Calculated properties

monoclinic AgCs₃O₈P₂ (space group C2/m) / r2SCAN shifted to the HSE06 gap / long-wavelength index of refraction 1.94 / electronic part of the relative permittivity (εel) 3.77 / real refractive index (589 nm) 2.43 / optical anisotropy Δn in the long-wavelength limit 0.481 / birefringence value (Δn) at λ = 589 nm 1.871 / photon energy at which the direct absorption coefficient reaches 1 μm⁻¹ 1.95 eV